{"compound": "amorphous InZnO_x (In/Zn = 5/1)", "system": "O atom (of a hydroxyl; neighbours Zn at 1.98 Å (which has 4 O), Zn at 2.12 Å (5 O), In at 2.21 Å (6 O); H at 1.026 Å; 1.03 Å from the defect) at interstitial H (charge +1; as a hydroxyl; nearest metals Zn at 2.5 Å, Zn at 2.5 Å, In at 2.7 Å, In at 2.7 Å and In at 2.8 Å), 1 eV broadening, energy scale calibrated to ZnO's measured peak", "method": "LAK with a full core hole on r²SCAN geometries", "remark": "such values missed their lab check; a learned potential made the glass", "leading-edge position of the O K-edge XAS at σ_abs = 0.25 Mb [eV]": 533.46, "center of mass of the O K-edge XAS spectrum between 528 and 548 eV [eV]": 539.56, "position of the only O K-edge absorption peak [eV]": 540.3}